Calculated properties

We ran PBEsol on the neutral P self-interstitial in ordered Al0.25In0.75P (P-43m) (32-atom supercell, referenced to the pure elements) and found that its E_f is 2.8 eV.

We ran PBEsol on a neutral H interstitial in WB4 (Immm) (W-rich limit, 40-atom supercell) and found that its E_f is 1.3 eV.

When a neutral O interstitial in Fe (I4/mmm) (32-atom supercell, referenced to the pure elements) is calculated with PBE, the E_f is -0.1 eV.

When a neutral Li interstitial in ScGaO3 (R3c) (40-atom cell, from the pure elements) is calculated with PBEsol, the E_f is 1.2 eV.

We ran PBE on a neutral Ni vacancy (site 2 of 8) in Ni8GeSi3 (Pm) (24-atom cell, from the pure elements) (remark: doubtful: it includes the strain energy of another functional's geometry) and found that its E_f is 0.9 eV.

We ran PBE+D3 on a neutral Sb vacancy (5-fold site) in Sb2S3 (C2/m) (Sb-rich limit, 30-atom supercell) (remark: doubtful: it includes the strain energy of another functional's geometry) and found that its E_f is 1.6 eV.

We ran MACE-MPA-0 (machine-learned potential) on a neutral Hf vacancy in a sheet of HfSnS2Se2 (36-atom supercell, referenced to the pure elements) and found that its E_f is 5.7 eV.

We ran PBE on neutral Cr on the Mo site (site 1 of 2) in Mo3CrN4 (P-6m2) (32-atom supercell, referenced to the pure elements) (remark: doubtful) and found that its E_f is -0.1 eV.

When a neutral Hg vacancy (site 4 of 4) in Hg2ZnTe3 (P1) (24-atom supercell, referenced to the pure elements) is calculated with r2SCAN, the E_f is 1.5 eV.

When neutral Cu on the Lu site in cubic LuCu5 (Lu-rich limit, 24-atom supercell) is calculated with PBE, the E_f is 2.5 eV.

We ran r2SCAN on a neutral Si-on-Ag antisite (next to 2 Ag, 3 Ge, 1 Si and 6 Ti) in Ag2Ti2SiGe (Pmn21) (24-atom cell, from the pure elements) and found that its E_f is 0.2 eV.

When neutral Mg on the La site (10-fold site) in La4MgOS6 (P63mc) (24-atom supercell, referenced to the pure elements) is calculated with PBE, the E_f is 4.2 eV.